Calculated properties

orthorhombic Cr4 N1 [Fdd2], (010)-oriented surface, slab thickness = 9.2 Å by r²SCAN → electron work function 3.77 eV
Ba2GeBi2 [C2/m] by PET-OMAD-S+D3(BJ) (machine-learned potential) → enthalpy of formation -0.71 eV/atom
orthorhombic Ge1 In4 S1 Sb2 [Fmm2] by HSE → computed E_gap 0.22 eV
CuBi3O6 [P2/m], (110) surface, 6.3 Å film by vdW-DF3-opt2 (remark: doubtful: it includes the strain energy of another functional's geometry) → γ_surf 0.51 J/m^2
orthorhombic Cr1 W2 [Cmcm], (001)-oriented surface, slab thickness = 4.3 Å by GGA-PBEsol → γ_surf 3.32 J/m^2
NbCo4Cu [F-43m], neutral Co-on-Cu antisite, 24-atom cell by PBEsol+DMFT → largest local d moment surviving at long times in the paramagnet 1.479 Bohr magnetons, maximum instantaneous local moment of a d shell 1.819 Bohr magnetons
cubic Cs2 F6 Rb1 Sc1 [Fm-3m], (110)-oriented surface, slab thickness = 6.6 Å by HISS+SOC → ionisation energy 9.10 eV
rhombohedral Bi2 S2 Se1 [R-3m] by r2SCAN+D3(BJ) → harmonic average of the effective mass of holes over crystal directions 0.728 m_e
monoclinic As3 Ga1 In6 Sb4 [Cm] by DFT-LDA → computed E_gap 0.00 eV
trigonal Mo3 P7 Ta2 W2 [P3m1], neutral Mo antisite on the P site (site 4 of 7), relative to the pure elements, supercell of 56 atoms by HSE (remark: doubtful: it includes the strain energy of another functional's geometry) → defect formation enthalpy ΔH_f 5.17 eV
rhombohedral Mo3 Ta4 [R3m], (11-20)-oriented surface, slab thickness = 9.1 Å by HSE → electron work function 4.76 eV
monoclinic Ag1 C1 N1 O1 [P21/m], Hg atom occupying an Ag lattice site, 1-in-8 replacement by rVV10 → substitutional energy 0.94 eV
Co6Zn2CdSi3 [Cmmm] by SevenNet-0 (machine-learned potential) → enthalpy of formation -0.29 eV/atom
V5Mo4 [I4/mmm], neutral Mo-on-V antisite (next to 4 Mo and 4 V), 27-atom cell, Mo-rich by GGA-PBEsol → defect formation enthalpy ΔH_f -0.36 eV
monoclinic C3 Si2 Ta1 [Cm], Hf atom occupying a Ta lattice site (site 2 of 2), 1-in-6 replacement by GGA-PBEsol → substitutional energy -0.67 eV
tetragonal Al2 Ba1 Pt2 [P4/nmm], (100)-oriented surface, slab thickness = 8.9 Å by GGA-PBEsol (remark: doubtful) → DOS near E_F (about ±0.2 eV) 0.458 states/eV per atom